Simulation summary

With LAK on r²SCAN geometries, we obtain for an O atom (bonded to 2 In and 1 Zn at 1.91 to 2.09 Å) in low-density a-InGaZnO₄ (ρ = 5.24 g/cm³) (pristine, quenched model 5) (remark: such values missed their lab check; a learned potential made the glass) an electric quadrupole coupling constant C_Q of the O-17 nucleus of 2.88 MHz.
With ωB97M-V/SMD//B3LYP-D4 with no outer waters, we obtain for the uptake of one C₂H₂O₄ molecule by [As(OH)₃](aq) to produce [As(C₂O₄)(OH)](aq) with loss of 2 H₂O (ligand, in any protonation state: oxalate) (remark: not checked against measurements, and ωB97M-V/SMD's mean absolute error on binding constants is 8.1 log units) a log K at 25 °C of 0.2 and a standard Gibbs free energy of reaction at 25 °C of -1.3 kJ/mol.
Calculations on nitrogen on the oxygen site in hafnium zirconium oxide HfZrO₄ (Pc, #7) (polar orthorhombic phase, Hf and Zr in alternate (001) planes, charge +2, spin 1/2, on the O site with 2 Hf and 1 Zr at a mean 2.11 Å, about C1 symmetry, nucleus: Hf with 7 O at 2.07 to 2.28 Å, 3.1 Å from the atom with the most spin) with DD-PBE0 on HSE06 geometries (remark: the isotropic part lacks core polarization) yield a ¹⁷⁷Hf Fermi contact hyperfine interaction of 21.7 MHz and a ¹⁷⁷Hf anisotropic hyperfine parameter b (A∥ = a + 2b) of 2.47 MHz.
Calculations on the reaction OH* + EtOH → OEt* + H2O (EtOH = ethanol) on β-Si₃N₄(0001) surface terminated with 6.0 OH nm⁻² and 6.0 NH nm⁻² (supercell area 1.50 nm², p_gas = 10 Pa) with transition-state theory on ωB97M-V//r²SCAN+rVV10 (remark: r2SCAN+rVV10 missed its lab check on sticking probabilities; the slab has a lower form) yield a log10 of the net rate per site in s⁻¹ at 150 °C, ignoring competing reactions of -18.5, a log10 of the net rate per site in s⁻¹ at 250 °C, ignoring competing reactions of -15.0, a log10 of the net rate per site in s⁻¹ at 350 °C, ignoring competing reactions of -12.7 and a log10 of the net rate per site in s⁻¹ at 450 °C, ignoring competing reactions of -10.9.
Calculations on the aqueous equilibrium [MoO4]²⁻ + C3H4O4 ⇌ [MoO3(C3H2O4)(H2O)]²⁻ (ligand, in any protonation state: malonate) with r²SCAN-D4/SMD//B3LYP-D4 with no outer waters (remark: not checked against measurements, and ωB97M-V/SMD's mean absolute error on binding constants is 8.1 log units) yield a log K at 25 °C of 5.6.
Calculations on the gallium arsenide GaAs (F4̄3m, #216) (stretched along [111] with all other stress components relaxed to a constant 2 GPa hydrostatic tension, stress and strain in excess of their hydrostatic values) with PBEsol yield a true tensile stress σ at ε = 15% of 10.5 GPa, a true tensile stress σ at ε = 16.2% of 10.3 GPa and a true tensile stress σ at ε = 17.5% of 9.86 GPa.
Calculations on rutile TiO₂ with 2 Al_Ti and 1 V_O per 16-f.u. cell (lowest arrangement found, (101) film clamped to the lattice of IrO2, space group Cm, the ideal rutile cell's axes, single domain at 0 K and fixed strain) with LDA (remark: the same calculation in r2SCAN+rVV10 missed its lab check; the rutile cell can't hold a distortion that may lower it; functionals give different space groups; for one orientation of the dopants; the cell is polar, so this may be a frozen ferroelectric's response; undoped rutile TiO2 comes out much too soft) yield a smallest eigenvalue of the static dielectric tensor of 57.7, a second-largest eigenvalue of the total (electronic + ionic) dielectric tensor of 90.3 and a highest principal value of the static permittivity tensor of 348.
Calculations on the gas-phase dissociative ionization e⁻ + GeCl3(NC4H8) → GeCl3 + NC4H8⁺ (rearranged) + 2 e⁻ (ligand: pyrrolidino) with PBE0-D3(BJ)//ωB97X-D3(BJ) (remark: not checked against measurements) yield a thermochemical reaction threshold ΔE(0 K) of 8.17 eV.
With r²SCAN on HSE06 geometries, we obtain for C on N's site next to a vacancy of N in wurtzite AlN (P63mc) (charge -1, spin 1/2, about Cs symmetry, nucleus: N with 4 Al at 1.86 to 1.91 Å, 1.9 Å from the atom with the most spin, mean of 2 alike) (remark: the sign means little, as η is near 1) a ¹⁴N nuclear quadrupole coupling constant of 0.27 MHz.
With r²SCAN, we obtain for an O atom (bonded to 1 In, 1 Ga and 1 Zn; 2.81 Å from the defect) at interstitial H (charge -1; as H on metal; nearest metals In at 1.9 Å, In at 1.9 Å, Zn at 2.7 Å, In at 3.2 Å and In at 3.3 Å) in a-InGaZnO (In:Ga:Zn = 3:2:1) (remark: such values missed their lab check; a learned potential made the glass; usually not the lowest form at this charge) an electric quadrupole coupling constant C_Q of the O-17 nucleus of 4.49 MHz and a quadrupolar asymmetry of 0.60.
With r²SCAN+rVV10, we obtain for the reaction B-O + HF → B-F + H-O of one molecule with one B-O bond in borophosphosilicate glass (Si₂₈B₆P₄O₇₅, B:P:Si = 3:2:14) (at one 1.35 Å bond chosen for a low-energy saddle point, where the B under attack has 3 O neighbours and the leaving O has 1 B and 1 Si, its other bond lying at 155° to this one) (remark: this method missed its lab check on reaction energies; the glass is a bond-switching model; other bonds change too; the molecule splits at another bond first) a reaction free energy (25 °C, 1 bar of each gas) of -0.37 eV, a reaction free energy (400 °C, 1 bar of each gas) of 0.20 eV and a reaction free energy (900 °C, 1 bar of each gas) of 0.93 eV.
With RPBE, we obtain for a regular Si-O bond near the interface of nitrided SiO2 on 4H-SiC(11-20) (0.7 Å into the amorphous SiO2 from interface 1, total charge 0, reaction: Si-O + H2O → Si-OH + H-O) (remark: one path at one site in one model; may include a change elsewhere in the stack; not checked against measurements) an energy barrier from the initial state to the transition state of 1.01 eV, a reverse barrier of 0.28 eV and an EFS − EIS of 0.73 eV.
Calculations on a defect pair of interstitial hydrogen and nitrogen on the carbon site in 4H-SiC (4H polytype, charge +1, spin 1/2, on the quasi-cubic site of C, about Cs symmetry, nucleus: Si with 4 C at 1.88 to 1.90 Å, 3.94 Å from the atom with the most spin, mean of 2 alike) with r²SCAN on HSE06 geometries (remark: this charge is never the stable one) yield a Voronoi spin population of the atom of 0.022 electrons.
Calculations on electron ionization of gaseous BH(OH) with neutral loss of BH to leave OH⁺ and 2 free electrons with PBE0-D3(BJ)//ωB97X-D3(BJ) (remark: not checked against measurements) yield a thermochemical reaction threshold ΔE(0 K) of 18.78 eV.
With PBEsol + Boltzmann transport, we obtain for η2-AlCu (remark: the same calculation in r2SCAN missed its lab check) a phonon-limited resistivity at 295 K, xx component, along a of 5.64 μΩ-cm, an electron–phonon-limited resistivity ρyy(295 K) along b of 3.90 μΩ-cm, an electron–phonon-limited resistivity ρzz(295 K) of 4.78 μΩ-cm, a xz element of the intrinsic (phonon) resistivity tensor at 295 K of 0.666 μΩ-cm and a directionally averaged electron-phonon resistivity at 295 K of 4.62 μΩ-cm.
With rev-vdW-DF2//r²SCAN+rVV10, we obtain for AlMeCl2 adsorbed on amorphous SiO2 with 4.1 OH per nm² (not dissociated, surface concentration 0.69E14 cm-2) (remark: the same calculation in r2SCAN+rVV10 missed its lab check; one small patch, and a learned potential made the glass; counts from the monomer, though the vapour can be largely dimers; the surface is metastable, as it has a lower form) an adsorption energy, defined as E(adsorbate/surface) − E(surface) − E(free adsorbate) of -1.55 eV.
With PBEsol, we obtain for Ba-doped tetragonal (P42/nmc) ZrO₂ with Ba on 3.12% of cation sites and compensating vacancies on 1.56% of O sites (on a (001) polar-phase template at -2% epitaxial strain, in its own energetically favored orientation, one Zr₃₁BaO₆₃ quasirandom configuration) (remark: not checked against measurements) a shortest lattice parameter of the pseudocubic cell of 4.951 Å, an intermediate axis length of the pseudocubic unit cell of 5.170 Å and a largest of the three pseudocubic cell lengths of 5.222 Å.
With r²SCAN+rVV10 on rescaled PBEsol geometries, we obtain for the open step edge parallel to [112̄] between (111) terraces of Al-Sc compound Al₃Sc (L12 structure, unreconstructed, one layer high, from the vicinal (132) surface with terraces 5.8 Å wide, lowest-energy edge termination in PBEsol at midway chemical potentials, whose least coordinated atom is Sc with 6 neighbours, with 0.33 more Sc atoms per period than the crystal and its terraces would have) (remark: such dipoles came out smaller than the few measured ones) a step dipole per period along the edge (positive values lower the work function) of 1.420 D.
Calculations on the etch reaction InF3(s) + 3 CH3OH(g) → In(OCH3)3(g) + 3 HF(g) of periodic bulk crystal of InF₃ (R-3c) with rev-vdW-DF2//r²SCAN+rVV10 (remark: only r2SCAN+rVV10 has a lab check's verdict) yield an overall reaction energy per removed atom of 3.87 eV.
Calculations on a free-standing (101) film of 5 cation layers cut from tetragonal (P42/nmc) HfO2 (indexed on a 3.6 × 3.6 × 5.2 Å cell, with 3 H2O taken up on each face per 45 Å² cell) with LDA on r²SCAN+rVV10 geometries (remark: not checked against measurements; it may have no barrier to the lower form; sensitive to the arrangement of H; only metastable) yield an absolute electrostatic potential energy difference between the vacuum regions on either side of the slab of 0.00 eV.
With optB88-vdW//r²SCAN+rVV10, we obtain for the reaction O-H* + Ru(tmm)(CO)3 → O-Ru(CO)3(tmm·H)* (Ru(tmm)(CO)3 = tricarbonyl(trimethylenemethane)ruthenium) at a full inhibitor layer of butanal (bound by butanal + H* → C4H9O*; 3.0 per nm²) on hydroxylated monoclinic ZrO₂(1̄11) facet bearing 4.5 bridging OH groups per square nanometer (cell footprint 1.33 nm²) (remark: not checked against measurements) a reaction energy from the separated reactants to the adsorbed products of 0.71 eV.
Calculations on (CH3)2AlCl adsorbed on unterminated W(110) (not dissociated, surface concentration 0.88E14 cm-2) with RPA@PBEsol//r²SCAN+rVV10 (remark: not checked against measurements; the RPA's k-mesh may be too coarse; counts from the monomer, though the vapour can be largely dimers; at best metastable, as a reacted form is lower in r2SCAN+rVV10) yield an adsorption energy, defined as E(adsorbate/surface) − E(surface) − E(free adsorbate) of -1.82 eV.
Calculations on the process TiF₂(NH₃)(g) + e⁻ → TiF(NH₃)(g) + F⁺(g) + 2e⁻ with PBE0-D3(BJ)//ωB97X-D3(BJ) (remark: not checked against measurements; a ground state's spin is unsure) yield a thermochemical reaction threshold ΔE(0 K) of 23.94 eV.
With transition-state theory on r²SCAN+rVV10, we obtain for the reaction HBpin → B(pin)* + H* (HBpin = pinacolborane) on clean ruthenium (0001) surface (supercell area 1.01 nm², p_gas = 10 Pa) (remark: this method missed its lab check on sticking probabilities; a higher saddle may lie on the way; assumes that the H is carried off) a log10 of the net rate per site in s⁻¹ at 150 °C, ignoring competing reactions of 4.4, a log10 of the net rate per site in s⁻¹ at 250 °C, ignoring competing reactions of 4.3, a log10 of the net rate per site in s⁻¹ at 350 °C, ignoring competing reactions of 4.3 and a log10 of the net rate per site in s⁻¹ at 450 °C, ignoring competing reactions of 4.2.
With transition-state theory on rev-vdW-DF2//r²SCAN+rVV10, we obtain for the reaction benzaldehyde → benzaldehyde* (bound by its C and its O) on a-Al₂O₃ with a surface OH coverage of 7.2 per nm² (supercell area 1.11 nm², p_gas = 10 Pa) (remark: this method missed its lab check on sticking probabilities; one patch of a glass that a learned potential made; the product can fall back, so it assumes a further step that takes 1 s; the product is barely a minimum; the slab has a lower form; with estimated vibrations) a log10 of the net rate per site in s⁻¹ at 150 °C, ignoring competing reactions of -15.9, a log10 of the net rate per site in s⁻¹ at 250 °C, ignoring competing reactions of -15.8, a log10 of the net rate per site in s⁻¹ at 350 °C, ignoring competing reactions of -15.8 and a log10 of the net rate per site in s⁻¹ at 450 °C, ignoring competing reactions of -15.7.
With B2GP-PLYP-D3(BJ)//ωB97X-D3(BJ), we obtain for the gas-phase dissociation SiH(NH2) → SiH + NH2 (remark: not checked against measurements) a bond dissociation energy (BDE) at 0 K of 4.46 eV.
With ωB97M-V//PBE0-D3(BJ), we obtain for the gas-phase reaction SiF3(NHMe) → SiF3 + NHMe (remark: not checked against measurements) a reaction enthalpy for bond cleavage at 298 K of 472.5 kJ/mol, a Gibbs free energy of reaction at 298 K and 1 bar of 423 kJ/mol, a Gibbs free energy of reaction at 500 K and 1 bar of 388 kJ/mol and a Gibbs free energy of reaction at 700 K and 1 bar of 353 kJ/mol.
With ωB97M(2) with measured sublimation enthalpies and rev-vdW-DF2's formation energy of the solid, we obtain for the reaction Co(CH2CHCH2)(CO)3(g) + Al(C2H5)3(g) → CoAl(s) + 9/2 C2H4(g) + 3 CO(g) + H2(g) (remark: the same calculation in ωB97M-V missed its lab check) an enthalpy change of the reaction at 298 K of 5.28 eV.
Calculations on Cp adsorbed on N/Ti-terminated TiN(100) with optB88-vdW//rev-vdW-DF2 (remark: the same calculation in rev-vdW-DF2 missed its lab check) yield a formation energy with CH₄(g) and H₂(g) as reference states of 4.64 eV.
Calculations on the gas-phase reaction SbH2Et → SbH + C2H6 with ωB97M-V//PBE0-D3(BJ) (remark: not checked against measurements) yield a ΔH(298 K) of reaction of 61.8 kJ/mol, a Gibbs free energy of reaction at 298 K and 1 bar of 25 kJ/mol, a Gibbs free energy of reaction at 500 K and 1 bar of -1 kJ/mol and a Gibbs free energy of reaction at 700 K and 1 bar of -25 kJ/mol.
With r²SCAN+rVV10, we obtain for polar orthorhombic (Pca21) Hf0.5Zr0.5O2 with B on 6.25% of the cation sites and compensating vacancies on 1.56% of the O sites (stress-free, one quasi-random Hf15Zr15B2O63 cell) a ⟨Z*⟩ of B of 2.50 e, a ⟨Z*⟩ of Hf of 5.21 e, a ⟨Z*⟩ of Zr of 5.24 e and a ⟨Z*⟩ of O of -2.57 e.
With HSE06, we obtain for chlorine on the nitrogen site in gallium aluminum nitride GaAl₇N₈ (Cm, #8) (chemically ordered alloy, 4b position with a first shell of 3 Al and 1 Ga at a mean radius of 1.90 Å) a PL FWHM (300 K, hole capture, initial charge +1) of 0.74 eV.